Simulation summary

With r²SCAN on HSE06 geometries, we obtain for a Ga monovacancy (V(Ga)) in hexagonal GaN (charge -1, spin 1, about Cs symmetry, nucleus: Ga with 4 N at 1.86 to 1.97 Å, 3.87 Å from the atom with the most spin) a ⁶⁹Ga nuclear quadrupole coupling eQV_zz/h of -25.7 MHz and a Voronoi spin population of the atom of -0.002 electrons. Calculations on rutile-type TiO2 ((111) film at +3% biaxial strain, space group Cc, the ideal rutile cell's axes a ≤ b) with PBEsol (remark: the same calculation in PBEsol on the r2SCAN+rVV10 structure missed its lab check) yield an optical dielectric constant ε_opt (E ∥ a) of 6.66, an ion-clamped dielectric constant along b of 6.66 and an ε_∞ (E ∥ c) of 8.41. With RPBE//rev-vdW-DF2, we obtain for the reaction Al(CH3)2(Cp)* → Al(CH3)2* + (Cp)* on Al/Rh-terminated RhAl(110) (remark: only an estimate, as no saddle converged) an activation energy from the adsorbed reactant of 0.13 eV and a transition-state level on the energy profile, with the gas-phase reactant as zero of -0.38 eV. Calculations on isolated S adatom on an unsupported 1T-PtS2 monolayer with r²SCAN+rVV10 (remark: depends on the cell's size; not checked against measurements) yield an E_f^0 referenced to α-sulfur of 0.65 eV, a formation energy of the neutral defect under Pt-rich conditions of 1.20 eV and a formation energy of the neutral defect under S-rich conditions of 0.65 eV. Calculations on wz-GaN:Zn,Hf with 4.17% Zn and 4.17% Hf as percentages of all cation sites (fully relaxed Ga44Zn2Hf2N48 supercell, one special quasi-random structure) with r²SCAN+rVV10 yield an average Born effective charge of N perpendicular to the c axis of -2.65 e and a mean Born effective charge of nitrogen parallel to the c axis of -2.80 e. With PBEsol, we obtain for the step along [1-11] on the (110) surface of W (Im-3m) (unreconstructed, one layer high, from the vicinal (6 5 -1) surface with terraces 14.2 Å wide, for the W atom with 8 neighbours within 3.28 Å) a displacement Δz from the ideal bulk site along the outward normal of the vicinal surface of -0.18 Å, a mean bond strain with respect to the bulk crystal of -2.6 % and an ε_d − E_F (occupied states only) of -2.25 eV. Calculations on the reaction Si-O + NH3 → Si-NH2 + H-O of one molecule with one Si-O bond in organosilicate glass (SiCOH) with CH2 as a quarter of its bridges (modelled as Si32C16O48H32) (at one 1.62 Å bond picked for a low transition state, with the attacked Si bonded to 4 O, and the leaving O to 2 Si at an angle of 135° to the bond, with the molecule beside it, before it reacts) with r²SCAN+rVV10 (remark: the glass is a bond-switching model) yield an atoms-in-molecules (AIM) charge on the Si undergoing attack of 3.27 e, a net Bader charge on the departing O of -1.64 e, an AIM charge on the nitrogen atom from the reactant molecule of -1.30 e and a Bader charge on the transferred H atom of 0.44 e. With r2SCAN, we obtain for an In atom (with a share of the trapped electrons; neighbours O at 2.15, 2.21 and 2.26 Å; nearest metal Zn at 3.05 Å; 1.56 Å from the defect) at an O vacancy (charge 0; the missing O was bonded to 2 In and 1 Zn; nearest metals In at 1.6 Å, In at 1.9 Å, Zn at 3.4 Å, Zn at 3.4 Å and Zn at 3.5 Å) in low-density amorphous structure of InGaZnO4 at 5.53 grams per cubic centimetre (remark: a learned potential made the glass) an increase in s-electron count within the atomic sphere relative to the same atom without the defect of 0.20. With r²SCAN ΔSCF on HSE06 geometries, we obtain for a Ga atom (bonded to 3 N at 1.88 Å; 2.0 Å from the defect's centre; 3.5 Å into the GaN from the interface at the N face (000-1) of GaN) at interstitial H (charge +1; 5.4 Å into the GaN from the interface at the N face (000-1) of GaN) in a stack of fully strained Al0.25Ga0.75N on (0001) GaN (remark: atoms' shifts narrowly missed their lab check; one small model of the interface; the alloy is an ordered stand-in) a ΔBE (Ga 2p, same atom, with defect minus without) of 1.10 eV. Calculations on the reaction C5H9O2* + H2 → tBuCOOH + H* at a full inhibitor layer of pivalic acid (bound by tBuCOOH → C5H9O2* + ½ H2; 3.4 per nm²) on clean (111) facet of Cu (slab cell with a surface area of 1.48 nm²) with optB88-vdW//r²SCAN+rVV10 (remark: r2SCAN+rVV10 missed its lab check on layers' densities and losses) yield an E_a from the adsorbed state of 0.76 eV, an apparent activation energy relative to the separated reactants of 0.64 eV, an E(adsorbed products) − E(separated reactants) of 0.08 eV, a net reaction energy with reactants and products at infinite separation of 0.77 eV and a by-product desorption energy of 0.69 eV. Calculations on the reaction CH3OH* → CH3* + OH* on Ru(0001) precovered with 1.9 (EtCp) per nm² (1.59 nm² cell) with optB88-vdW//rev-vdW-DF2 (remark: the same calculation in rev-vdW-DF2 missed its lab check on clean surfaces' barriers; a structure isn't fully relaxed; it binds differently on the clean surface; the clean surface's cell may differ in width) yield a transition-state energy relative to that on the clean surface, both referenced to the gas phase of -0.09 eV. With RPBE//rev-vdW-DF2, we obtain for MoBr4 (g) + 4 SiH(CH3)3 (g) = Mo (s) + 4 SiBr(CH3)3 (g) + 2 H2 (g) (remark: this method missed its lab check, putting depositions too far uphill) a ΔE_el for the reaction of -2.45 eV, a ΔG at 200 °C with each gas at 1 bar of -2.76 eV, a ΔG at 300 °C with each gas at 1 bar of -2.81 eV and a ΔG at 400 °C with each gas at 1 bar of -2.87 eV. With PBE0-D3(BJ)/SMD//B3LYP-D4, we obtain for the breaking of the B-O bond in a cluster model of B2O3, B(OH)2-OB(OH)2, on reaction with H3PO4 in the aqueous phase (associative pathway, 3 additional explicit waters, etchant concentration 1 mol/L) (remark: this method missed its lab check; in ωB97M-V/SMD it lies below a neighboring minimum, so is no barrier from that side) a free energy of the hydrogen-transfer transition state TS2 with respect to the isolated reactants at 25 °C of 38.0 kJ mol⁻¹. With r2SCAN, we obtain for an In atom (neighbours O at 2.06, 2.10, 2.12, 2.21 and 2.27 Å; nearest metal Zn at 3.09 Å; 4.78 Å from the defect) at an O vacancy (charge +1; the missing O was bonded to 1 In and 3 Zn; nearest metals In at 1.9 Å, Zn at 2.2 Å, Zn at 2.5 Å, Zn at 2.5 Å and In at 3.3 Å) in amorphous In-Zn oxide (In:Zn = 1:3) (remark: a learned potential made the glass; it may ionize in a larger cell; this form is never the stable one in HSE06) an integrated s spin density within the atom's PAW sphere of 0.007 electrons, a p-projected spin density integrated over the atomic PAW sphere of 0.002 electrons and a spin-up minus spin-down d occupation in the atom's PAW sphere of 0.000 electrons. Calculations on an isolated neutral Ru–Xe atom pair (lowest-energy state found, with respect to the isolated atoms) with scalar-relativistic LDA (remark: not checked against measurements) yield an interatomic potential energy U(r) at r = 0.35 Å of 8897.1 eV, an interatomic potential energy U(r) at r = 0.4 Å of 6142.1 eV, an interatomic potential energy U(r) at r = 0.45 Å of 4437.3 eV, an interatomic potential energy U(r) at r = 0.5 Å of 3298.2 eV, an interatomic potential energy U(r) at r = 0.6 Å of 1877.8 eV and an interatomic potential energy U(r) at r = 0.7 Å of 1083.9 eV. Calculations on the gas-phase ligand exchange WF6 + SiH3N(CH3)2 → W(N(CH3)2)F5 + SiH3F with PBE0-D3(BJ) on a saddle from the learned potential OrbMol-v2 (remark: not checked against measurements; DFT didn't confirm this saddle) yield an electronic energy change from the separated reactants to the transition structure on the singlet potential energy surface of 24.7 kJ mol⁻¹. Calculations on the gas-phase reaction TeH(NiPr2) → TeH + NiPr2 with a collision-limit estimate on PBE0-D3(BJ) (remark: not checked against measurements; spin-orbit coupling is treated only roughly) yield a maximum possible log10 k∞ at 200 °C, k∞ in s⁻¹ of 1.2, a maximum possible log10 k∞ at 300 °C, k∞ in s⁻¹ of 4.1 and a maximum possible log10 k∞ at 400 °C, k∞ in s⁻¹ of 6.2. With r²SCAN-D4/SMD//B3LYP-D4 with no outer waters, we obtain for the aqueous half-reaction [MoOF2(OH)3]²⁻ + H⁺ + e⁻ ⇌ [MoF2(OH)4]²⁻ (remark: the same calculation in ωB97M-V/SMD missed its lab check; the method's mean absolute error on like measurements is 0.26 V) a standard redox potential (vs. SHE) of -0.66 V. Calculations on a near-interface N dangling bond back-bonded to three Ga for SiO2 on polar GaN faces (1.0 Å into the GaN from interface 2, the N face, (000-1), of GaN against SiO2, total charge 0, reaction: N• + H2 → N-H + H) with HISS + transition-state theory with a kT/h prefactor (remark: one path at one site in one model; the reactants have a lower arrangement; not checked against measurements) yield a log10 k_f (k_f in s⁻¹, ZPE-corrected) at 125 °C of 7.1 and a log10 k_f (k_f in s⁻¹, ZPE-corrected) at 400 °C of 9.7. With optB88-vdW//r²SCAN+rVV10, we obtain for the reaction [C5H9O2]* + MoO2Cl2 → Cl* + [C5H9O2]MoO2Cl at a full inhibitor layer of pivalic acid (bound by tBuCOOH + NH2* → C5H9O2* + NH3; 3.4 per nm²) on amorphous Si3N4 with 4.3 NH2 and 4.3 NH per nm² (1.16 nm² cell) (remark: not checked against measurements; its edge-sharing tetrahedra may be unusually reactive; one patch of a glass that a learned potential made; the slab has a lower form) a net reaction energy with reactants and products at infinite separation of 0.47 eV. Calculations on ZnF2(H2O)4(aq) + F⁻ = ZnF3(H2O)2⁻ + 2 H2O with LC-ωPBE-D3(BJ)/SMD//B3LYP-D4 with no outer waters (remark: the same calculation in ωB97M-V/SMD missed its lab check; the method's mean absolute error on like measurements is 8.8 log units) yield a log K for binding at 25 °C of 12.2. Calculations on a Ga dangling bond (backed by three As) with added F near the interface of Al2O3 on In0.5Ga0.5As(110) (1.1 Å into In0.5Ga0.5As from interface 1 (top (110) face of In0.5Ga0.5As, in contact with Al2O3)) with HISS (remark: one site in one model; shallow levels aren't counted; a lower structure may be missing; the passivant also bonds to other atoms) yield a lowest-energy charge state over the entire In0.5Ga0.5As bandgap of 0.00 e. With rev-vdW-DF2, we obtain for AlFI2/Al3Ti(110) (Al-terminated) a d_min(Al–Ti), adsorbate Al to surface Ti of 2.68 Å, a shortest adsorbate-surface Al-Al bond length of 2.76 Å, a d_min(F–Al), adsorbate F to surface Al of 1.89 Å, a d_min(I–Al), adsorbate I to surface Al of 2.88 Å, an internal Al-F bond length of the adsorbate of 1.87 Å and a maximum Al-I bond length within the adsorbate of 2.70 Å. With r²SCAN-D4//PBE0-D3(BJ), we obtain for the gas-phase reaction InH2(NHMe) → InH3 + HN=CH2 (remark: not checked against measurements) a heat of reaction at 298 K (ΔH, negative if exothermic) of 133.4 kJ mol⁻¹. Calculations on HF2⁻-induced Si–Si cleavage of SiH2F-SiH3 in water (cluster model for Si) (associative pathway, 3 additional explicit waters, etchant concentration 1 mol/L) with ωB97M-V/SMD//B3LYP-D4 (remark: this method missed its lab check) yield a gas-phase electronic term ΔE‡_gas of the Gibbs energy of activation at 25 °C of -40.9 kJ mol⁻¹, a continuum solvation term of the activation Gibbs energy ΔG‡ at 25 °C of 56.5 kJ mol⁻¹, a ΔZPE‡ at 25 °C of 4.4 kJ mol⁻¹, a thermal enthalpy contribution to the Gibbs free energy of activation at 25 °C of 2.9 kJ mol⁻¹ and a -TΔS term in the Gibbs free energy barrier at 25 °C of 42.9 kJ mol⁻¹. With scalar-relativistic LDA, we obtain for an isolated neutral P–Y atom pair (lowest-energy state found, with respect to the isolated atoms) (remark: not checked against measurements) an interatomic potential energy U(r) at r = 1.1 Å of 73.63 eV, an interatomic potential energy U(r) at r = 1.2 Å of 47.03 eV, an interatomic potential energy U(r) at r = 1.3 Å of 29.64 eV, an interatomic potential energy U(r) at r = 1.4 Å of 18.45 eV, an interatomic potential energy U(r) at r = 1.5 Å of 11.20 eV and an interatomic potential energy U(r) at r = 1.6 Å of 5.993 eV. Calculations on the gas-phase dissociative electron attachment e⁻ + InHMeCl → InHCl + CH3⁻ with B2GP-PLYP-D3(BJ)//ωB97X-D3(BJ) (remark: not checked against measurements) yield a thermodynamic threshold energy at 0 K of 2.68 eV. With PBE0-D3(BJ), we obtain for gaseous InH3(PH3) a d(In-H), centre to ligand of 1.732 Å, a d(In-P), centre to ligand of 2.784 Å, an intrinsic atomic orbital charge on the central In of 0.30 e and a q_Bader(In), central atom of 1.04 e. With r2SCAN, we obtain for a-In-Ga-Zn-O (In:Ga:Zn = 2:1:3) containing an H_i defect (site average) (remark: a learned potential made the glass; not checked against measurements; leaves out levels buried in the valence band, so may be too shallow; some of its traps are shallow in r2SCAN, and may ionise in a larger cell) a filled Kohn-Sham defect level relative to the conduction band minimum (charge -1, as a hydroxyl beside two trapped electrons) of -0.15 eV. With r²SCAN molecular dynamics, we obtain for a primary Si recoil in SiC (No. 186) (4H structure, one of the nonequivalent lattice sites, 4-fold coordinated by C, 192-atom simulation cell, T = 0 K, initial velocity ~3° from directly toward a bonded atom, at 3° to a nearest-neighbor direction and 109° to the c-axis, aimed 0.1 Å wide of the C atom 1.9 Å ahead) a greatest distance of the primary recoil atom from its original site for an initial kinetic energy of 11.9 eV of 0.79 Å, a greatest distance of the primary recoil atom from its original site for an initial kinetic energy of 14.3 eV of 0.86 Å, a greatest distance of the primary recoil atom from its original site for an initial kinetic energy of 17.2 eV of 0.94 Å, a greatest distance of the primary recoil atom from its original site for an initial kinetic energy of 20.6 eV of 1.03 Å, a greatest distance of the primary recoil atom from its original site for an initial kinetic energy of 22.6 eV of 1.09 Å and a greatest distance of the primary recoil atom from its original site for an initial kinetic energy of 24.8 eV of 1.15 Å. With RPBE on rescaled r²SCAN geometries, we obtain for P(i) migration in RuAl (No. 221) (remark: not checked against measurements) an activation barrier for 3D migration neglecting zero-point vibrational energy of 0.34 eV and an E_m for 3D diffusion (incl. r2SCAN ZPE) of 0.31 eV. With ωB97X-D3(BJ), we obtain for gaseous SiO(OH)2⁺ (doublet, cation of: dihydroxooxosilicon) a zero-point energy of 0.850 eV, a lowest normal-mode frequency (harmonic) of 257 cm^-1 and a highest harmonic frequency ω_max of 3847 cm^-1.